Simulation summary

Ag7Al3 (Pmm2, no. 25), (110) face, film 9.4 angstroms in thickness by vdW-DF3-opt2 (remark: doubtful: it includes the strain energy of another functional's geometry) → surface energy γ 0.9 J/m²
Hf2Ta2CN3 (P-3m1, no. 164), substitutional Mo impurity at the Ta site, sublattice concentration 1/8 by DFT-r2SCAN → substitution energy 1.4 eV
Sc2ZrO (P63/mmc), (10-10) surface, 5.4 Å film by vdW-DF3-opt1 → workfunction 3.4 eV
VNi6Si (P4/mmm, no. 123) by DFT-HSE06 → E_form -0.2 eV/atom